Calculations on 1T-titanium diselenide with GGA-PBEsol yield an average DOS within approximately ±0.2 eV of the Fermi level of 0.320 states/eV per atom and an average v_F of 4.283 10⁵ m/s.
Calculations on a (110) slab of Heusler TiAlRu₂ (#225) (6.4 Å film) with GGA-PBE yield an average DOS within approximately ±0.2 eV of the Fermi level of 0.658 states/eV per atom.
With GGA-PBEsol, we obtain for face-centered cubic cadmium an average DOS within approximately ±0.2 eV of the Fermi level of 0.349 states/eV per atom and an average v_F of 14.86 10⁵ m/s.
With PBE+D3(BJ), we obtain for an ultrathin sheet of monoclinic NbWS₃Se (#8) (1 layer) an average DOS within approximately ±0.2 eV of the Fermi level of 0.455 states/eV per atom.
Calculations on a (100) slab of monoclinic W₂Mo (#12) (4.8 Å film) with r²SCAN yield an average DOS within approximately ±0.2 eV of the Fermi level of 1.803 states/eV per atom.
With GGA-PBE, we obtain for a (010) slab of orthorhombic Ta₂AsP (#44) (5.1 Å film) an average DOS within approximately ±0.2 eV of the Fermi level of 0.892 states/eV per atom.
Calculations on a sheet of Hf4Se4Te3S (P3m1) (2 layers) with LDA (remark: doubtful) yield an average DOS within approximately ±0.2 eV of the Fermi level of 0.153 states/eV per atom.
Calculations on a (112̄0) slab of rhombohedral TaNbCN (#160) (4.7 Å film) with GGA-PBE yield an average DOS within approximately ±0.2 eV of the Fermi level of 0.604 states/eV per atom.
With GGA-PBE, we obtain for a (101̄0) slab of trigonal CoCuSn₂ (#164) (13.8 Å film) an average DOS within approximately ±0.2 eV of the Fermi level of 0.686 states/eV per atom.
Calculations on the (11-20) surface of HfNbCN (P-6m2) (5.6 Å film) with GGA-PBEsol yield an average DOS within approximately ±0.2 eV of the Fermi level of 0.356 states/eV per atom.
With GGA-PBEsol, we obtain for a (010) slab of FeB-type YPt (9.0 Å film) an average DOS within approximately ±0.2 eV of the Fermi level of 0.598 states/eV per atom.
With LDA, we obtain for a (112̄0) slab of trigonal CuSi₂P₃ (#156) (5.6 Å film) an average DOS within approximately ±0.2 eV of the Fermi level of 0.446 states/eV per atom.